Within r2SCAN+SOC, CrNi5As (space group P4/mmm, tetragonal) is found to have a magnetic anisotropy field HK of 2.7 T.